Simulation summary

1. Ca2ZnGe in P21/m: BEEF-vdW density 3.50 g/cc, density of states at the Fermi level 0.09 per eV per atom
2. Zr5Sn3P in P63/mcm: DFT-r2SCAN density 7.35 g/cc, E_hull (compound itself excluded from the hull) -72 meV per atom, cohesive energy 5.55 eV atom⁻¹, density of states at the Fermi level 0.42 per eV per atom